DFT results

Task: estimate the r2SCAN result for Sb_{Zn} in ZnCdTe₂ [R3m] (1/7 substitution).
Answer: lattice constant a 4.527 Å, lattice constant c 22.04 Å, mean distance from the doped site to its 4 nearest neighbours 3.085 Å and change in volume per atom 2.461 %

Task: estimate the HSE06+D3 result for InGaSTe [P-3m1].
Answer: lattice constant a 3.947 Å, lattice constant c 16.90 Å, density 5.013 g/cm³, mean distance to the nearest neighbour 2.570 Å and mean spacing of the layers 8.450 Å

Q: What does r2SCAN give for Si_{Ga} (site 2 of 7) in InGa₇P₅As₃ [Pm] (1/28 substitution)?
A: The lattice constant a is 6.869 Å, the lattice constant b is 3.958 Å, the lattice constant c is 13.08 Å, the mean distance from the doped site to its 4 nearest neighbours is 2.309 Å and the change in volume per atom is 0.310 %.

Q: What does r2SCAN give for Cd_{Mg} in Mg₂AuZn₃ [R-3m] (1/8 substitution)?
A: The lattice constant a is 5.148 Å, the lattice constant c is 13.02 Å, the mean distance from the doped site to its 16 nearest neighbours is 3.103 Å and the change in volume per atom is 0.273 %.

Q: What does r2SCAN give for Al_{Co} (site 2 of 3) in Ti₆MoCo₅ [C2/m] (1/15 substitution) (remark: doubtful: the cells may be in different spin or electronic states, so their differences needn't come from the stated change)?
A: The lattice constant a is 4.277 Å, the lattice constant b is 12.82 Å, the lattice constant c is 6.059 Å, the mean distance from the doped site to its 14 nearest neighbours is 2.816 Å and the change in volume per atom is 4.161 %.

Q: What does r2SCAN give for V₄W₃ [I4/mmm]?
A: The lattice constant a is 3.070 Å, the lattice constant c is 21.30 Å, the density is 12.49 g/cm³, the mean distance to the nearest neighbour is 2.638 Å and the shortest distance between two atoms is 2.630 Å.

Task: estimate the r2SCAN result for Y_{Ti} in TiCoSi [P31m] (1/9 substitution).
Answer: lattice constant a 6.024 Å, lattice constant c 3.745 Å, mean distance from the doped site to its 15 nearest neighbours 2.898 Å and change in volume per atom 3.194 %

Task: estimate the PBEsol result for Hg_{Ag} in PtAgF₄ [Fmmm] (1/4 substitution).
Answer: lattice constant a 8.038 Å, lattice constant b 8.063 Å, lattice constant c 10.48 Å, mean distance from the doped site to its 8 nearest neighbours 2.412 Å and change in volume per atom 0.664 %

Q: What does r2SCAN give for Hg2AsCl2 [C2/m]?
A: The lattice constant a is 14.10 Å, the lattice constant b is 8.300 Å and the lattice constant c is 8.995 Å.

Task: estimate the r2SCAN result for Zr₇C₃N₄ [C2/m].
Answer: lattice constant a 5.684 Å, lattice constant b 3.282 Å and lattice constant c 18.86 Å

Task: estimate the r2SCAN result for W substituting for Nb in Zr3NbC2N2 [P-6m2] (1 in 4).
Answer: lattice constant a 3.183 Å, lattice constant c 10.92 Å, mean distance from the doped site to its 6 nearest neighbours 2.213 Å and change in volume per atom -0.765 %

Q: What does r2SCAN give for V₃Cu₂ [I4/mmm]?
A: The lattice constant a is 3.011 Å and the lattice constant c is 13.83 Å.